Formula & Case & Method & Remark & Result \\
\hline
amorphous ternary oxide containing gallium and zinc in a mole ratio of 1 to 2 & O atom (bonded to 4 Zn; 3.25 Å from the defect) at an O vacancy (charge +2; the missing O was bonded to 4 Zn; nearest metals Zn at 1.9 Å, Zn at 2.1 Å, Zn at 2.4 Å, Zn at 3.0 Å and Zn at 3.3 Å) & HSE06 on r2SCAN geometries & such values missed their lab check; a learned potential made the glass & NQCC C_Q for ¹⁷O 2.56 MHz \\
Ga2O3 in the amorphous state & O atom (bonded to 3 Ga; 2.61 Å from the defect) at an O vacancy holding one H (charge -1; as H on metal; the missing O was bonded to 3 Ga; nearest metals Ga at 1.7 Å, Ga at 1.7 Å, Ga at 2.0 Å, Ga at 3.3 Å and Ga at 3.3 Å) & r²SCAN & such values missed their lab check; a learned potential made the glass; metals trap two of the electrons & NQCC C_Q for ¹⁷O -4.86 MHz; asymmetry parameter of the nuclear quadrupole interaction 0.79 \\
amorphous ternary oxide containing gallium and zinc in a mole ratio of 5 to 1 & O atom (bonded to 1 Ga and 2 Zn; 3.83 Å from the defect) at an O vacancy with two H 2.7 and 4.2 Å away (charge +2; as one H on metal and a hydroxyl; the missing O was bonded to 3 Ga; the metals nearest to the vacant site are Ga at 2.0 Å, Ga at 2.1 Å, Ga at 2.4 Å, Ga at 2.8 Å and Ga at 3.4 Å) & HSE06 on r2SCAN geometries & such values missed their lab check; a learned potential made the glass & NQCC C_Q for ¹⁷O 4.87 MHz \\
amorphous In-Ga-Zn oxide (In:Ga:Zn = 4:1:1) & O atom (bonded to 4 In at 2.08 to 2.47 Å), defect-free, quenched sample 7 & r²SCAN & such values missed their lab check; a learned potential made the glass & NQCC C_Q for ¹⁷O -2.48 MHz; asymmetry parameter of the nuclear quadrupole interaction 0.72 \\
amorphous In-Zn oxide (In:Zn = 1:2) & O atom (bonded to 2 In and 2 Zn; 3.30 Å from the defect) at an O vacancy (charge +2; the missing O was bonded to 1 In and 3 Zn; nearest metals Zn at 2.0 Å, Zn at 2.1 Å, Zn at 2.5 Å, In at 2.8 Å and In at 2.9 Å) & LAK on r2SCAN geometries & such values missed their lab check; a learned potential made the glass; includes a lasting rearrangement of the glass & NQCC C_Q for ¹⁷O -3.81 MHz \\
a-InGaZnO (In:Ga:Zn = 1:3:2) & O atom (of a hydroxyl; neighbours Zn at 2.08 Å (which has 4 O), Zn at 2.08 Å (4 O), In at 2.17 Å (6 O); H at 0.987 Å; 0.99 Å from the defect) at interstitial H (charge +1; as a hydroxyl; nearest metals Zn at 2.5 Å, Zn at 2.5 Å, In at 2.6 Å, In at 2.7 Å and In at 2.8 Å) & LAK on r2SCAN geometries & such values missed their lab check; a learned potential made the glass & NQCC C_Q for ¹⁷O -5.38 MHz; asymmetry parameter of the nuclear quadrupole interaction 0.23 \\
amorphous ternary oxide containing gallium and zinc in a mole ratio of 2 to 1 & O atom (bonded to 2 Ga and 1 Zn; 3.06 Å from the defect) at an O vacancy holding one H (charge +1; as H on metal; the missing O was bonded to 2 Ga and 1 Zn; nearest metals Zn at 1.7 Å, Ga at 1.8 Å, Ga at 3.1 Å, Ga at 3.3 Å and Ga at 3.3 Å) & HSE06 on r2SCAN geometries & such values missed their lab check; a learned potential made the glass & NQCC C_Q for ¹⁷O -4.69 MHz \\
low-density amorphous InGaZnO4 (5.24 g/cm³) & O atom (bonded to 1 In and 2 Ga; 2.93 Å from the defect) at an O vacancy with one H 2.5 Å away (charge -1; as H on metal; the missing O was bonded to 1 In and 2 Zn; the metals nearest to the vacant site are Zn at 1.2 Å, In at 1.9 Å, Zn at 2.8 Å, Ga at 3.1 Å and Ga at 3.4 Å) & LAK on r2SCAN geometries & such values missed their lab check; a learned potential made the glass; metals trap two of the electrons, and in HSE06 such forms are almost never as stable as charge +1 & NQCC C_Q for ¹⁷O 4.41 MHz \\
amorphous ternary oxide containing indium and gallium in a mole ratio of 2 to 1 & O atom (bonded to 3 In and 1 Ga; 3.09 Å from the defect) at an O vacancy (charge +2; the missing O was bonded to 2 In and 1 Ga; nearest metals Ga at 2.6 Å, In at 2.6 Å, In at 2.8 Å, In at 3.2 Å and In at 3.4 Å) & HSE06 on r2SCAN geometries & such values missed their lab check; a learned potential made the glass; includes a lasting rearrangement of the glass & NQCC C_Q for ¹⁷O 3.02 MHz \\
a-InGaZnO (In:Ga:Zn = 2:3:1) & O atom (bonded to 2 In and 1 Ga; to 3 In and 1 Ga without the defect; 2.07 Å from the defect) at an O vacancy (charge +2; the missing O was bonded to 3 In and 1 Ga; nearest metals In at 2.4 Å, In at 2.4 Å, In at 2.5 Å, Ga at 2.6 Å and Ga at 2.6 Å) & r²SCAN & such values missed their lab check; a learned potential made the glass; includes a lasting rearrangement of the glass & NQCC C_Q for ¹⁷O 5.08 MHz; asymmetry parameter of the nuclear quadrupole interaction 0.39 \\
a-InGaZnO (In:Ga:Zn = 3:1:2) & O atom (bonded to 4 In; 3.10 Å from the defect) at an O vacancy with one H 3.3 Å away (charge -1; as H on metal; the missing O was bonded to 3 In and 1 Zn; the metals nearest to the vacant site are In at 1.7 Å, In at 2.1 Å, In at 2.5 Å, In at 2.7 Å and Zn at 3.7 Å) & r²SCAN & such values missed their lab check; a learned potential made the glass; it may ionize in a larger cell; metals trap two of the electrons, and in HSE06 such forms are almost never as stable as charge +1 & NQCC C_Q for ¹⁷O -1.52 MHz; asymmetry parameter of the nuclear quadrupole interaction 0.32 \\
amorphous In-Zn oxide (In:Zn = 2:1) & O atom (bonded to 3 In and 2 Zn at 2.00 to 2.54 Å), defect-free, quenched sample 5 & HSE06 on r2SCAN geometries & such values missed their lab check; a learned potential made the glass & NQCC C_Q for ¹⁷O 2.83 MHz \\
amorphous In-Ga-Zn oxide (In:Ga:Zn = 3:2:1) & O atom (bonded to 3 In and 1 Zn at 2.07 to 2.20 Å), defect-free, quenched sample 6 & r²SCAN & such values missed their lab check; a learned potential made the glass & NQCC C_Q for ¹⁷O 2.06 MHz; asymmetry parameter of the nuclear quadrupole interaction 0.15 \\
amorphous In-Ga-Zn oxide (In:Ga:Zn = 3:1:1) & O atom (bonded to 2 In and 1 Ga at 1.85 to 2.21 Å), defect-free, quenched sample 7 & r²SCAN & such values missed their lab check; a learned potential made the glass & NQCC C_Q for ¹⁷O 4.23 MHz; asymmetry parameter of the nuclear quadrupole interaction 0.67 \\
amorphous In-Ga-Zn oxide (In:Ga:Zn = 1:3:6) & O atom (bonded to 2 Ga and 1 Zn; 3.80 Å from the defect) at an O vacancy holding one H (charge -1; as H on metal; the missing O was bonded to 1 In, 1 Ga and 2 Zn; nearest metals Zn at 1.9 Å, Zn at 2.0 Å, Ga at 2.0 Å, In at 2.2 Å and Zn at 2.8 Å) & HSE06 on r2SCAN geometries & such values missed their lab check; a learned potential made the glass; it may ionize in a larger cell; metals trap two of the electrons, and in HSE06 such forms are almost never as stable as charge +1 & NQCC C_Q for ¹⁷O 5.00 MHz \\
amorphous ternary oxide containing indium and gallium in a mole ratio of 1 to 2 & O atom (bonded to 1 In and 2 Ga; 2.26 Å from the defect) at interstitial H (charge -1; as a hydroxyl; nearest metals Ga at 2.4 Å, In at 2.8 Å, Ga at 2.9 Å, Ga at 3.1 Å and Ga at 3.4 Å) & LAK on r2SCAN geometries & such values missed their lab check; a learned potential made the glass; metals trap two of the electrons, and in HSE06 such forms are almost never as stable as charge +1 & NQCC C_Q for ¹⁷O 4.92 MHz \\
amorphous Ga-Zn oxide (Ga:Zn = 1:5) & O atom (bonded to 1 Ga and 3 Zn; 3.22 Å from the defect) at an O vacancy holding one H (charge +1; as H on metal; the missing O was bonded to 4 Zn; nearest metals Zn at 1.9 Å, Zn at 2.0 Å, Zn at 2.0 Å, Zn at 2.4 Å and Zn at 3.1 Å) & LAK on r2SCAN geometries & such values missed their lab check; a learned potential made the glass & NQCC C_Q for ¹⁷O 3.00 MHz \\
amorphous Ga-Zn oxide (Ga:Zn = 1:1) & O atom (bonded to 1 Ga and 2 Zn; 3.56 Å from the defect) at interstitial H (charge +1; as a hydroxyl; nearest metals Zn at 2.4 Å, Zn at 2.5 Å, Zn at 2.5 Å, Ga at 3.0 Å and Zn at 3.0 Å) & LAK on r2SCAN geometries & such values missed their lab check; a learned potential made the glass & NQCC C_Q for ¹⁷O 3.19 MHz \\
a-InGaZnO (In:Ga:Zn = 2:1:3) & O atom (bonded to 3 In; to 3 In and 1 Zn without the defect; 2.41 Å from the defect) at an O vacancy with one H 3.6 Å away (charge -1; as H on metal; the missing O was bonded to 1 In, 2 Ga and 1 Zn; the metals nearest to the vacant site are Ga at 1.3 Å, In at 1.7 Å, Zn at 2.7 Å, Ga at 3.1 Å and Zn at 3.3 Å) & r²SCAN & such values missed their lab check; a learned potential made the glass; metals trap two of the electrons, and in HSE06 such forms are almost never as stable as charge +1; the sign means little, as η is near 1 & NQCC C_Q for ¹⁷O -3.99 MHz; asymmetry parameter of the nuclear quadrupole interaction 0.99 \\
a-InGaZnO (In:Ga:Zn = 5:1:6) & O atom (bonded to 2 Ga and 1 Zn; 2.02 Å from the defect) at interstitial H (charge +1; as a hydroxyl; nearest metals In at 2.6 Å, Zn at 2.7 Å, In at 2.8 Å, In at 2.8 Å and Ga at 2.9 Å) & r²SCAN & such values missed their lab check; a learned potential made the glass & NQCC C_Q for ¹⁷O 4.50 MHz; asymmetry parameter of the nuclear quadrupole interaction 0.79 \\
amorphous ternary oxide containing indium and zinc in a mole ratio of 1 to 5 & O atom (neighbours Zn at 1.95 Å (which has 4 O), Zn at 1.96 Å (4 O), Zn at 2.17 Å (5 O), In at 2.18 Å (6 O); 3.18 Å from the defect) at an O vacancy holding one H (charge +1; as H on metal; the missing O was bonded to 4 Zn; nearest metals Zn at 1.9 Å, Zn at 2.0 Å, Zn at 2.1 Å, Zn at 3.1 Å and Zn at 3.1 Å) & r²SCAN & such values missed their lab check; a learned potential made the glass & NQCC C_Q for ¹⁷O 5.55 MHz; asymmetry parameter of the nuclear quadrupole interaction 0.31 \\
amorphous ternary oxide containing indium and zinc in a mole ratio of 5 to 1 & O atom (of a hydroxyl; neighbours Zn at 2.02 Å (which has 4 O), In at 2.19 Å (5 O), In at 2.35 Å (6 O); H at 0.988 Å; 0.99 Å from the defect) at two interstitial H from a split H2 (charge 0; as one H on metal and a hydroxyl; the metals nearest to either H are In at 1.8 Å, Zn at 2.3 Å, In at 2.6 Å, In at 2.8 Å and In at 3.2 Å) & HSE06 on r2SCAN geometries & such values missed their lab check; a learned potential made the glass & NQCC C_Q for ¹⁷O -4.31 MHz; asymmetry parameter of the nuclear quadrupole interaction 0.49 \\
a-InGaZnO (In:Ga:Zn = 10:1:1) & O atom (bonded to 2 In and 1 Zn at 1.91 to 2.11 Å), defect-free, quenched sample 5 & r²SCAN & such values missed their lab check; a learned potential made the glass & NQCC C_Q for ¹⁷O 4.22 MHz; asymmetry parameter of the nuclear quadrupole interaction 0.11 \\
amorphous In-Zn oxide (In:Zn = 1:1) & O atom (bonded to 2 In and 3 Zn; to 2 In and 2 Zn without the defect; 2.67 Å from the defect) at an O vacancy (charge 0; the missing O was bonded to 2 In and 2 Zn; nearest metals Zn at 1.7 Å, In at 1.8 Å, In at 2.1 Å, Zn at 2.3 Å and Zn at 3.0 Å) & LAK on r2SCAN geometries & such values missed their lab check; a learned potential made the glass & NQCC C_Q for ¹⁷O -1.39 MHz \\
amorphous In-Ga-Zn oxide (In:Ga:Zn = 1:1:2) & O atom (bonded to 1 In, 1 Ga and 2 Zn at 1.86 to 2.14 Å), defect-free, quenched sample 7 & HSE06 on r2SCAN geometries & such values missed their lab check; a learned potential made the glass & NQCC C_Q for ¹⁷O -4.18 MHz \\
a-InGaZnO (In:Ga:Zn = 2:1:1) & O atom (bonded to 1 In and 2 Ga; 3.31 Å from the defect) at an O vacancy holding one H (charge -1; as H on metal; the missing O was bonded to 1 Ga and 2 Zn; nearest metals Zn at 1.6 Å, Ga at 1.6 Å, Zn at 2.6 Å, Zn at 2.7 Å and Zn at 3.4 Å) & r²SCAN & such values missed their lab check; a learned potential made the glass; it may ionize in a larger cell; metals trap two of the electrons, and in HSE06 such forms are almost never as stable as charge +1 & NQCC C_Q for ¹⁷O 5.06 MHz; asymmetry parameter of the nuclear quadrupole interaction 0.21 \\
amorphous ternary oxide containing indium and gallium in a mole ratio of 1 to 5 & O atom (bonded to 1 In and 2 Ga at 1.81 to 2.12 Å), defect-free, quenched sample 4 & HSE06 on r2SCAN geometries & such values missed their lab check; a learned potential made the glass & NQCC C_Q for ¹⁷O 6.01 MHz \\
a-InGaZnO (In:Ga:Zn = 1:1:4) & O atom (bonded to 3 In and 2 Zn; to 2 In and 2 Zn without the defect; 2.57 Å from the defect) at an O vacancy holding one H (charge -1; as H on metal; the missing O was bonded to 1 In and 2 Zn; nearest metals Zn at 1.6 Å, Zn at 1.8 Å, In at 1.8 Å, Zn at 2.8 Å and In at 2.9 Å) & LAK on r2SCAN geometries & such values missed their lab check; a learned potential made the glass; metals trap two of the electrons, and in HSE06 such forms are almost never as stable as charge +1 & NQCC C_Q for ¹⁷O 1.44 MHz \\
amorphous In-Ga oxide (In:Ga = 3:1) & O atom (bonded to 3 In at 2.06 to 2.14 Å), defect-free, quenched sample 8 & r²SCAN & such values missed their lab check; a learned potential made the glass & NQCC C_Q for ¹⁷O 4.75 MHz; asymmetry parameter of the nuclear quadrupole interaction 0.26 \\
a-InGaZnO (In:Ga:Zn = 1:4:1) & O atom (bonded to 2 In and 1 Zn; 3.62 Å from the defect) at interstitial H (charge +1; as a hydroxyl; nearest metals Ga at 2.3 Å, Zn at 2.3 Å, Ga at 2.4 Å, Ga at 2.5 Å and In at 2.8 Å) & LAK on r2SCAN geometries & such values missed their lab check; a learned potential made the glass & NQCC C_Q for ¹⁷O 4.61 MHz \\
a-InGaZnO (In:Ga:Zn = 1:2:1) & O atom (bonded to 1 In, 1 Ga and 1 Zn; 2.89 Å from the defect) at an O vacancy holding one H (charge -1; as H on metal; the missing O was bonded to 2 Ga and 1 Zn; nearest metals Ga at 1.4 Å, Ga at 2.1 Å, Zn at 2.6 Å, Ga at 2.9 Å and Ga at 3.1 Å) & HSE06 on r2SCAN geometries & such values missed their lab check; a learned potential made the glass; it may ionize in a larger cell; metals trap two of the electrons, and in HSE06 such forms are almost never as stable as charge +1 & NQCC C_Q for ¹⁷O 5.61 MHz \\